Relaxed structures from a DFT study of F on O's site next to N on O's site in HfSiO4 (I41/amd)

They can include metastable forms and reference structures, such as a clean host or a free molecule. Learned potentials proposed many of the starting structures, and made any amorphous part.

A periodic cell (FHf30NO118Si30), relaxed in DD-r2SCAN (26.9% exact exchange):
180
Lattice="9.8282 3.2761 8.9057 3.2761 -9.8282 -8.9057 -3.2761 9.8282 -8.9057" pbc="T T T"
O 0.005 1.208 -15.913
Si 0.006 0.003 -14.841
O 1.212 -3.268 -14.422
O 1.211 0.009 -13.771
Hf 3.287 0 -13.352
Si -0.007 3.282 -13.366
O 3.272 -2.071 -12.943
O 3.287 2.071 -12.938
O -0.008 2.077 -12.296
O -0.005 4.487 -12.296
Si 3.275 -3.275 -11.874
Hf 0.004 0.017 -11.875
Si 3.288 3.279 -11.869
O 2.066 0.007 -11.451
O 4.477 -0.02 -11.452
O -2.066 6.556 -11.452
O 2.065 -3.274 -10.807
O 4.479 -3.281 -10.804
O 2.07 3.269 -10.811
O 4.482 3.337 -10.787
Si 3.272 -6.551 -10.394
Si 3.275 -0.002 -10.385
Hf 0.001 3.282 -10.394
Hf 6.551 3.152 -10.35
O 6.552 -1.242 -9.952
O 0.003 1.216 -9.976
O 0.004 5.346 -9.975
O 6.554 1.163 -9.879
O 3.288 -7.754 -9.323
O 3.266 -5.344 -9.328
O 3.267 -1.208 -9.314
O 3.291 1.207 -9.319
O 3.262 5.348 -9.322
Hf 3.276 -9.822 -8.904
Hf 3.28 -3.276 -8.905
Si 6.553 -0.07 -8.861
Si 0.003 0.012 -8.905
Hf 3.274 3.279 -8.903
Si 0.002 6.552 -8.905
O 1.205 -3.273 -8.492
O 5.342 -3.288 -8.484
O 5.338 3.249 -8.463
O 7.766 3.25 -8.462
O 1.206 3.276 -8.491
O 5.34 -6.549 -7.84
O 1.208 0.007 -7.835
O 5.342 -0.05 -7.803
O 7.763 -0.05 -7.802
O -1.205 6.551 -7.837
O 1.209 6.553 -7.838
Hf 3.271 -6.554 -7.43
Si 6.553 -3.286 -7.423
Hf 3.276 -0.004 -7.413
Si -0.002 3.277 -7.424
Si 6.552 3.254 -7.405
Hf 3.279 6.547 -7.428
O 3.265 -4.487 -7.007
O 3.268 -2.073 -7.001
O 3.27 2.062 -7
O 9.838 2.068 -6.998
O 3.274 4.478 -7.006
O 6.556 -4.491 -6.352
O -0.006 2.071 -6.353
O 0 4.484 -6.354
O -0.004 8.62 -6.354
O 6.552 -2.086 -6.343
O 6.553 2.049 -6.337
O 6.551 4.468 -6.346
Hf 6.55 6.541 -5.954
Hf 6.544 -6.558 -5.942
Si 3.267 -3.281 -5.936
Hf 0.002 -0.004 -5.939
Hf 6.55 -0.015 -5.916
Si 3.277 3.271 -5.937
Hf 0.008 6.556 -5.937
O 4.48 -6.549 -5.523
O 2.064 -0.004 -5.515
O 4.48 -0.003 -5.507
O 8.623 0.011 -5.505
O 2.073 6.55 -5.527
O 4.486 6.549 -5.537
O 8.617 6.552 -5.535
O 2.062 -3.279 -4.866
O 4.478 -3.282 -4.871
O 8.627 -3.254 -4.86
O 2.068 3.273 -4.871
O 4.484 3.268 -4.869
O 8.624 3.279 -4.87
O 2.062 9.812 -4.883
Hf 6.543 -3.282 -4.458
Si 9.835 0.038 -4.453
Hf 0.005 3.278 -4.459
Si 3.282 6.555 -4.458
Si 3.27 -0.002 -4.446
Hf 6.553 3.272 -4.449
O 6.566 -5.346 -4.039
O 6.556 -1.212 -4.027
O -0.018 1.208 -4.04
O 6.552 1.203 -4.024
O -0.003 5.344 -4.036
O 6.553 5.342 -4.041
O 6.557 7.754 -4.046
F 9.826 -5.267 -3.608
O 3.274 -1.21 -3.381
O 9.833 -1.167 -3.373
O 3.269 1.205 -3.38
O 9.834 1.23 -3.376
O 3.281 5.337 -3.399
O 3.282 7.751 -3.387
Hf 3.272 -3.276 -2.968
Hf 9.827 -3.159 -2.972
Si 6.553 -0.003 -2.959
Hf 3.275 3.276 -2.971
Si 6.554 6.551 -2.974
Hf 3.276 9.881 -2.954
O 5.348 -3.28 -2.559
O 7.765 -3.278 -2.556
O 11.888 -3.274 -2.557
O 1.199 3.276 -2.56
O 5.344 3.274 -2.553
O 7.761 3.279 -2.553
O 5.352 9.809 -2.547
O 1.201 -0.008 -1.904
O 5.344 -0.004 -1.895
O 7.765 -0.002 -1.896
O 5.351 6.547 -1.902
O 7.761 6.554 -1.904
Si 6.553 -3.278 -1.488
Hf 3.27 -0.001 -1.483
Hf 9.83 0.027 -1.463
Si 6.553 3.276 -1.488
Hf 3.278 6.552 -1.502
Si 6.553 9.827 -1.481
O 9.827 -4.506 -1.167
O 3.279 -2.069 -1.067
O 9.827 -2.077 -1.073
O 3.267 2.067 -1.071
O 9.832 2.079 -1.064
O 3.268 4.48 -1.077
O 6.558 -2.068 -0.424
O 6.554 2.068 -0.421
O 6.553 4.484 -0.42
O 6.56 8.623 -0.41
O 6.538 11.038 -0.414
Si 9.827 -3.332 -0.043
Hf 6.549 -0.002 0.004
Si 3.268 3.276 -0.007
Hf 6.551 6.557 -0.004
O 2.068 -0.001 0.414
O 4.482 0.001 0.418
O 8.623 0.006 0.416
O 4.486 6.543 0.419
O 8.62 6.555 0.414
O 8.624 -3.323 1.034
O 11.031 -3.324 1.034
O 4.478 3.276 1.055
O 8.622 3.281 1.06
Si 3.274 -0.001 1.485
Si 9.829 -0.004 1.487
Hf 6.549 3.282 1.462
Hf 6.556 9.831 1.488
O 6.557 -1.211 1.889
O 6.551 1.207 1.903
O 6.553 5.351 1.901
O 6.556 7.765 1.902
O 9.831 -1.222 2.538
O 3.272 1.208 2.551
O 9.831 1.203 2.554
Si 6.553 -0.01 2.967
Si 6.552 6.559 2.966
O 5.341 3.282 3.35
O 7.758 3.282 3.351
O 7.767 -0.016 4.022
O 7.753 6.575 4.045
Si 6.549 3.13 4.393
Hf 9.817 -0.004 4.46
O 9.814 2.071 4.874
N 6.55 2.093 5.623
Si 9.813 3.28 5.941
O 8.619 3.339 7.024

A periodic cell (FHf30NO118Si30, charge +2), relaxed in r2SCAN:
180
Lattice="9.8719 3.2906 8.956 3.2906 -9.8719 -8.956 -3.2906 9.8719 -8.956" pbc="T T T"
O -0.025 1.205 -15.98
O 1.218 -3.292 -14.525
O 1.217 0.002 -13.845
Hf 3.3 0.007 -13.447
Si 0.004 3.273 -13.387
O 3.307 -2.07 -13.04
O 3.303 2.081 -13.015
O 0.012 2.063 -12.321
O 0.007 4.5 -12.342
Si 3.312 -3.284 -11.971
Si 3.295 3.297 -11.938
O 2.076 0.008 -11.525
O 4.507 0.027 -11.532
O -2.077 6.597 -11.498
O 2.099 -3.295 -10.904
O 4.512 -3.264 -10.869
O 2.078 3.291 -10.865
O 4.511 3.311 -10.862
Si 3.259 -6.678 -10.509
Si 3.292 0.057 -10.464
Hf 0.006 3.288 -10.434
Hf 6.579 3.297 -10.438
O 6.575 -1.208 -10.039
O -0.006 1.205 -10.003
O 6.574 1.222 -10.03
O -0.003 5.369 -10.036
F 3.342 -5.312 -9.558
O 3.314 -1.159 -9.379
O 3.278 1.243 -9.365
O 3.247 5.367 -9.379
O 3.162 -7.693 -9.275
Hf 3.335 -3.132 -8.997
Si 6.575 0.003 -8.958
Hf 3.286 3.31 -8.952
Si -0.018 6.585 -8.964
Hf 9.87 3.282 -8.939
O 1.276 -3.195 -8.674
O 5.375 -3.282 -8.553
O 1.212 3.285 -8.539
O 5.366 3.287 -8.535
O 7.801 3.263 -8.536
O 5.323 -6.55 -7.895
O 1.205 -0.07 -7.866
O 5.359 -0.004 -7.88
O 7.79 -0.002 -7.885
O 5.297 6.509 -7.888
O -1.228 6.58 -7.886
O 1.191 6.585 -7.882
Si 6.591 -3.298 -7.473
Si 6.583 3.243 -7.471
Si -0.005 3.277 -7.473
Hf 3.247 6.576 -7.468
Hf 3.295 0.032 -7.446
Hf 3.303 -6.603 -7.316
O 3.323 -4.494 -7.122
O 3.274 -2.067 -7.055
O 3.282 2.081 -7.033
O 9.874 2.074 -7.045
O 3.28 4.507 -7.042
O 6.579 -4.513 -6.398
O 6.583 -2.086 -6.397
O 0 2.048 -6.402
O 6.571 2.051 -6.38
O -0.007 4.486 -6.391
O 6.622 4.466 -6.398
O 0.002 8.666 -6.393
Hf 6.605 -6.578 -5.958
Si 3.283 -3.308 -5.996
Hf 6.575 -0.021 -5.973
Si 3.288 3.299 -5.961
Si 9.869 3.27 -5.953
Hf -0.005 6.588 -5.989
Hf 6.53 6.431 -5.928
O 2.06 -0.006 -5.552
O 4.492 -0.006 -5.555
O 8.652 0 -5.568
O 2.068 6.581 -5.56
O 4.503 -6.585 -5.525
O 8.663 6.522 -5.511
O 4.495 6.58 -5.547
O 2.068 -3.365 -4.906
O 4.494 -3.3 -4.916
O 8.652 -3.303 -4.901
O 2.074 3.289 -4.883
O 4.511 3.303 -4.893
O 8.654 3.277 -4.881
O 2.105 9.879 -4.894
Hf 6.571 -3.298 -4.492
Si 3.28 -0.005 -4.475
Si 9.872 0 -4.505
Hf 6.584 3.246 -4.455
Hf -0.006 3.301 -4.514
Si 3.273 6.58 -4.475
O 6.579 -5.369 -4.07
O 6.582 -1.228 -4.063
O -0.014 1.228 -4.078
O 6.569 1.197 -4.063
O 0.03 5.36 -4.071
O 6.579 7.806 -4.149
O 6.573 5.355 -4.044
O 9.875 -5.367 -3.387
O 3.261 -1.224 -3.407
O 9.875 -1.216 -3.438
O 3.292 1.211 -3.401
O 9.874 1.213 -3.425
O 3.279 5.364 -3.4
O 3.283 7.796 -3.403
Hf 3.304 -3.297 -2.989
Hf 9.835 -3.288 -3.01
Si -0.003 0.034 -2.983
Si 6.571 -0.015 -2.984
Hf 3.304 3.284 -2.98
Hf 9.871 3.287 -2.977
Si 6.587 6.613 -3.009
Hf 3.282 9.87 -2.982
O 5.356 -3.284 -2.586
O 7.78 -3.327 -2.573
O 11.92 -3.264 -2.576
O 1.209 3.23 -2.55
O 5.366 3.272 -2.562
O 7.791 3.275 -2.568
O 5.372 9.893 -2.54
O 5.36 -0.012 -1.908
O 7.788 0.013 -1.914
O 1.201 0.055 -1.895
O 5.374 6.621 -1.935
O 7.799 6.619 -1.934
Hf 9.87 0.015 -1.571
Si 6.561 -3.294 -1.5
Hf 3.295 0.003 -1.49
Si 6.582 3.28 -1.486
Hf 3.311 6.587 -1.503
Si 6.582 9.882 -1.456
O 3.278 -2.07 -1.079
O 9.745 -2.05 -1.149
O 3.282 2.079 -1.068
O 9.851 2.07 -1.099
O 3.277 4.507 -1.079
O 9.945 -4.477 -1.015
O 6.57 -2.078 -0.426
O 6.581 2.07 -0.405
O 6.587 4.502 -0.42
O 6.58 8.662 -0.402
O 6.583 11.105 -0.402
Si 9.764 -3.212 -0.024
Hf 6.588 -0.009 0.003
Si 3.273 3.296 0.005
Si 9.867 3.261 0.001
Hf 6.584 6.578 -0.008
O 8.697 -0.084 0.403
O 2.069 0.025 0.422
O 4.509 0.004 0.416
O 4.511 6.571 0.402
O 8.653 6.572 0.41
N 11.018 -2.817 1.146
O 8.669 3.221 1.101
O 4.486 3.287 1.085
Si 9.986 -0.114 1.357
Si 3.294 0.01 1.49
Hf 6.573 3.278 1.493
Hf 6.573 9.861 1.5
O 6.604 -1.223 1.908
O 6.616 1.203 1.914
O 6.587 5.352 1.903
O 6.574 7.784 1.904
O 10.379 -1.67 1.967
O 9.909 0.875 2.617
O 3.288 1.225 2.568
Si 6.617 -0.012 2.99
Hf 9.869 3.288 2.968
Si 6.577 6.568 2.975
O 5.381 3.29 3.406
O 7.811 3.275 3.409
O 7.844 -0.062 4.061
O 7.792 6.571 4.052
Si 6.594 3.289 4.487
Hf 9.889 0.053 4.604
O 9.881 2.101 4.891
O 6.606 2.073 5.559
O 8.662 3.323 7.055

A periodic cell (FHf30NO118Si30, charge +1, net moment 1 μB), relaxed in r2SCAN:
180
Lattice="9.8719 3.2906 8.956 3.2906 -9.8719 -8.956 -3.2906 9.8719 -8.956" pbc="T T T"
O -0.006 1.217 -16.009
Si -0.001 0.008 -14.926
O 1.216 -3.274 -14.509
O 1.215 0.016 -13.852
Hf 3.288 -0.001 -13.434
Si -0.007 3.302 -13.438
O 3.296 -2.076 -13.017
O 3.298 2.076 -13.014
O 0.001 2.092 -12.359
O 0.002 4.514 -12.36
Si 3.289 -3.288 -11.939
Hf 0.003 0.029 -11.942
Si 3.307 3.293 -11.941
O 2.082 0.008 -11.525
O 4.514 -0.005 -11.523
O -2.08 6.584 -11.523
O 2.074 -3.277 -10.863
O 4.505 -3.296 -10.865
O 2.098 3.293 -10.858
O 4.55 3.318 -10.887
Hf 0.001 3.304 -10.453
Si 3.283 -6.582 -10.449
Si 3.296 0.002 -10.449
Hf 6.58 3.171 -10.354
O 6.583 -1.26 -10.031
O 6.583 1.143 -10.011
O 0.008 1.237 -10.032
O 0.004 5.371 -10.033
O 3.275 -7.798 -9.375
O 3.287 -5.366 -9.376
O 3.293 -1.21 -9.37
O 3.31 1.221 -9.377
O 3.3 5.362 -9.373
Hf 3.292 -3.288 -8.955
Si 0.005 0.028 -8.953
Si -0.001 6.583 -8.955
Si 6.584 -0.069 -8.935
Hf 3.277 3.29 -8.947
O 1.214 -3.27 -8.536
O 5.367 -3.305 -8.536
O 5.367 3.247 -8.524
O 7.792 3.249 -8.523
O 1.213 3.296 -8.537
O 5.359 -6.589 -7.881
O 1.22 0.015 -7.878
O 5.369 -0.034 -7.867
O 7.799 -0.036 -7.867
O -1.216 6.582 -7.88
O 1.215 6.58 -7.88
Hf 3.283 -6.576 -7.468
Si 6.583 -3.303 -7.462
Hf 3.296 -0.004 -7.462
Si -0.006 3.294 -7.464
Hf 3.286 6.578 -7.465
Si 6.58 3.277 -7.439
O 3.286 -4.504 -7.048
O 3.29 -2.075 -7.045
O 3.286 2.071 -7.046
O 9.876 2.08 -7.044
O 3.295 4.498 -7.05
O 6.585 -4.516 -6.383
O 6.584 -2.09 -6.381
O -0.008 2.079 -6.386
O 6.582 2.065 -6.37
O -0.005 4.506 -6.384
O 6.577 4.506 -6.391
O 0.004 8.657 -6.386
Hf 6.556 -6.59 -5.977
Si 3.287 -3.29 -5.971
Hf 0.022 0.001 -5.975
Hf 6.582 -0.011 -5.957
Si 3.292 3.285 -5.97
Hf 0.001 6.583 -5.97
Hf 6.577 6.584 -5.971
O 4.499 -6.577 -5.556
O 2.078 -0.003 -5.552
O 2.075 6.57 -5.556
O 4.504 6.572 -5.561
O 8.651 6.587 -5.559
O 4.507 -0.003 -5.547
O 8.659 0.017 -5.55
O 2.075 -3.289 -4.892
O 4.504 -3.292 -4.895
O 8.663 -3.285 -4.883
O 2.074 3.287 -4.897
O 4.504 3.284 -4.894
O 8.656 3.304 -4.897
O 2.081 9.881 -4.891
Hf 6.571 -3.295 -4.483
Si 3.292 -0.004 -4.475
Si 9.874 0.055 -4.483
Hf 0.006 3.294 -4.484
Hf 6.581 3.289 -4.471
Si 3.291 6.564 -4.484
O 6.599 -5.369 -4.064
O 6.594 -1.221 -4.053
O -0.022 1.216 -4.066
O 6.581 1.212 -4.054
O -0.014 5.365 -4.056
O 6.58 5.368 -4.065
O 6.575 7.797 -4.064
F 9.87 -5.366 -3.627
O 3.286 -1.216 -3.398
O 9.872 -1.15 -3.389
O 3.281 1.21 -3.4
O 9.874 1.256 -3.402
O 3.29 5.354 -3.405
O 3.292 7.781 -3.41
Hf 3.289 -3.288 -2.983
Hf 9.87 -3.147 -3.002
Si 6.582 -0.001 -2.979
Hf 3.286 3.28 -2.987
Si 6.58 6.582 -2.987
Hf 3.291 9.821 -2.985
O 5.377 -3.296 -2.574
O 7.815 -3.301 -2.556
O 11.924 -3.296 -2.558
O 1.199 3.285 -2.576
O 5.363 3.288 -2.57
O 7.797 3.3 -2.571
O 5.36 9.868 -2.567
O 1.188 0.002 -1.901
O 5.364 -0.005 -1.907
O 7.797 0.008 -1.903
O 5.367 6.577 -1.909
O 7.796 6.587 -1.911
Si 6.584 -3.294 -1.491
Hf 3.286 -0.005 -1.495
Hf 9.873 0.057 -1.476
Si 6.58 3.293 -1.501
Hf 3.29 6.549 -1.493
Si 6.577 9.874 -1.492
N 9.869 -4.526 -1.186
O 3.289 -2.076 -1.076
O 9.869 -2.022 -1.071
O 3.279 2.065 -1.078
O 9.875 2.107 -1.073
O 3.281 4.489 -1.08
O 6.58 -2.078 -0.42
O 6.581 2.079 -0.423
O 6.58 4.505 -0.42
O 6.58 8.66 -0.415
O 6.563 11.092 -0.419
Si 9.867 -3.255 -0.009
Hf 0.01 0.003 0.009
Hf 6.579 -0.004 -0.002
Si 3.283 3.278 -0.002
Hf 6.581 6.586 -0.004
O 2.074 -0.005 0.417
O 4.503 -0.001 0.415
O 8.655 0.025 0.422
O 4.508 6.564 0.42
O 8.655 6.586 0.415
O 8.651 -3.278 1.061
O 11.084 -3.277 1.061
O 4.499 3.286 1.069
O 8.66 3.306 1.073
Hf 6.579 3.286 1.45
Si 3.291 -0.003 1.492
Si 9.871 0.01 1.497
Hf 6.584 9.873 1.494
O 6.581 -1.219 1.908
O 6.577 1.213 1.905
O 6.582 5.351 1.922
O 6.582 7.793 1.91
O 9.867 -1.211 2.566
O 3.285 1.212 2.568
O 9.878 1.22 2.576
Si 6.581 -0.005 2.98
Si 6.58 6.578 2.982
O 5.352 3.241 3.385
O 7.807 3.239 3.386
O 7.79 0.011 4.064
O 7.787 6.589 4.073
Si 6.579 3.144 4.391
Hf 9.875 0.002 4.48
O 9.862 2.078 4.902
O 6.579 2.095 5.592
Si 9.852 3.296 5.972
O 8.609 3.321 7.025

A periodic cell (FHf30NO118Si30), relaxed in r2SCAN:
180
Lattice="9.8719 3.2906 8.956 3.2906 -9.8719 -8.956 -3.2906 9.8719 -8.956" pbc="T T T"
O 0.005 1.215 -16.005
Si 0.006 0.003 -14.925
O 1.22 -3.283 -14.505
O 1.219 0.009 -13.847
Hf 3.301 0 -13.427
Si -0.007 3.296 -13.441
O 3.287 -2.078 -13.018
O 3.301 2.078 -13.013
O -0.008 2.084 -12.364
O -0.005 4.509 -12.363
Si 3.289 -3.29 -11.941
Hf 0.004 0.018 -11.943
Si 3.302 3.293 -11.937
O 2.073 0.006 -11.518
O 4.499 -0.02 -11.518
O -2.073 6.584 -11.519
O 2.072 -3.289 -10.866
O 4.501 -3.295 -10.863
O 2.077 3.283 -10.871
O 4.504 3.351 -10.847
Si 3.286 -6.581 -10.453
Hf 0.001 3.296 -10.453
Si 3.29 -0.002 -10.444
Hf 6.58 3.166 -10.41
O 6.581 -1.249 -10.011
O 0.003 1.223 -10.034
O 0.004 5.368 -10.033
O 6.583 1.172 -9.936
O 3.302 -7.791 -9.374
O 3.281 -5.365 -9.379
O 3.282 -1.215 -9.365
O 3.305 1.215 -9.37
O 3.276 5.369 -9.372
Hf 3.29 -9.866 -8.954
Hf 3.295 -3.29 -8.955
Si 0.003 0.012 -8.955
Hf 3.289 3.294 -8.954
Si 0.002 6.581 -8.956
Si 6.582 -0.069 -8.911
O 1.212 -3.288 -8.541
O 5.363 -3.302 -8.534
O 1.214 3.29 -8.541
O 5.36 3.263 -8.513
O 7.803 3.265 -8.512
O 5.361 -6.578 -7.883
O 1.215 0.007 -7.877
O -1.212 6.58 -7.88
O 1.217 6.582 -7.881
O 5.364 -0.049 -7.845
O 7.8 -0.049 -7.844
Hf 3.285 -6.583 -7.473
Si 6.582 -3.301 -7.465
Hf 3.29 -0.004 -7.455
Si -0.002 3.292 -7.466
Hf 3.294 6.576 -7.47
Si 6.581 3.269 -7.447
O 3.279 -4.509 -7.049
O 3.282 -2.08 -7.043
O 3.284 2.069 -7.041
O 9.881 2.075 -7.039
O 3.289 4.5 -7.048
O 6.585 -4.513 -6.386
O 6.581 -2.092 -6.377
O -0.006 2.078 -6.387
O 6.582 2.057 -6.372
O 0.001 4.506 -6.388
O 6.58 4.49 -6.38
O -0.004 8.656 -6.388
Hf 6.572 -6.587 -5.976
Si 3.281 -3.296 -5.97
Hf 0.002 -0.004 -5.973
Si 3.292 3.286 -5.971
Hf 0.008 6.584 -5.971
Hf 6.579 6.57 -5.987
Hf 6.579 -0.014 -5.949
O 4.502 -6.578 -5.556
O 2.08 6.579 -5.56
O 4.508 6.578 -5.57
O 8.653 6.581 -5.568
O 2.072 -0.004 -5.549
O 4.502 -0.003 -5.541
O 8.66 0.01 -5.538
O 2.069 -3.293 -4.892
O 4.5 -3.296 -4.897
O 8.663 -3.268 -4.886
O 2.076 3.287 -4.896
O 4.506 3.283 -4.895
O 8.66 3.293 -4.896
O 2.07 9.856 -4.908
Hf 6.572 -3.297 -4.483
Si 3.285 -0.002 -4.471
Si 9.879 0.039 -4.479
Hf 0.006 3.292 -4.484
Hf 6.583 3.287 -4.474
Si 3.297 6.585 -4.482
O 6.594 -5.368 -4.064
O 6.584 -1.22 -4.052
O -0.017 1.215 -4.065
O -0.002 5.366 -4.061
O 6.582 5.364 -4.066
O 6.586 7.791 -4.07
O 6.582 1.211 -4.049
F 9.87 -5.29 -3.621
O 3.289 -1.217 -3.398
O 9.876 -1.174 -3.39
O 3.283 1.213 -3.398
O 9.878 1.237 -3.394
O 3.296 5.358 -3.416
O 3.296 7.787 -3.404
Hf 3.286 -3.29 -2.985
Hf 9.871 -3.171 -2.988
Si 6.582 -0.003 -2.976
Hf 3.289 3.291 -2.987
Si 6.583 6.58 -2.991
Hf 3.291 9.926 -2.971
O 5.37 -3.294 -2.575
O 7.802 -3.292 -2.573
O 11.939 -3.289 -2.574
O 1.207 3.29 -2.576
O 5.366 3.289 -2.569
O 7.798 3.293 -2.569
O 5.373 9.853 -2.563
O 1.209 -0.008 -1.913
O 5.366 -0.004 -1.903
O 7.801 -0.002 -1.905
O 5.372 6.576 -1.91
O 7.798 6.583 -1.913
Si 6.582 -3.293 -1.496
Hf 3.285 -0.001 -1.491
Hf 9.874 0.027 -1.471
Si 6.582 3.291 -1.497
Hf 3.292 6.582 -1.511
Si 6.582 9.871 -1.489
O 9.871 -4.528 -1.175
O 3.293 -2.076 -1.075
O 9.871 -2.084 -1.081
O 3.282 2.074 -1.079
O 9.875 2.086 -1.072
O 3.282 4.503 -1.085
O 6.587 -2.075 -0.425
O 6.583 2.075 -0.421
O 6.583 4.506 -0.42
O 6.589 8.659 -0.411
O 6.567 11.088 -0.414
Si 9.871 -3.346 -0.043
Hf 6.578 -0.002 0.004
Si 3.283 3.291 -0.007
Hf 6.58 6.586 -0.004
O 2.075 -0.002 0.414
O 4.504 0 0.418
O 8.659 0.006 0.417
O 4.508 6.573 0.419
O 8.656 6.584 0.414
O 8.66 -3.337 1.042
O 11.082 -3.337 1.042
O 4.5 3.291 1.063
O 8.658 3.296 1.068
Si 3.288 -0.001 1.494
Si 9.872 -0.004 1.496
Hf 6.578 3.296 1.47
Hf 6.585 9.875 1.496
O 6.586 -1.218 1.898
O 6.58 1.214 1.911
O 6.581 5.372 1.91
O 6.585 7.802 1.911
O 9.875 -1.229 2.555
O 3.286 1.215 2.567
O 9.874 1.21 2.571
Si 6.582 -0.01 2.984
Si 6.581 6.588 2.983
O 5.362 3.296 3.368
O 7.795 3.296 3.369
O 7.803 -0.016 4.048
O 7.79 6.604 4.07
Si 6.578 3.14 4.418
Hf 9.861 -0.005 4.485
O 9.858 2.077 4.9
N 6.579 2.099 5.657
Si 9.857 3.294 5.975
O 8.655 3.353 7.065
